## tetragonal Ga2InSc2(310) surface (#127)
r2SCAN results
work function: 4.04 eV

## rhombohedral Ti4Zr3N8 (#166)
r2SCAN results
net moment: 0.00 μB per atom

## TiFeCo2 (Fm-3m)
r2SCAN results
calculated band gap: 0.00 eV

## hexagonal Sc3GdS6 (#176)
r2SCAN results
remark: the magnetic order is undecided
largest atomic moment: 6.98 μB
magnetisation: 0.00 T
lead of parallel spins over the best other order: 0.0 meV per magnetic atom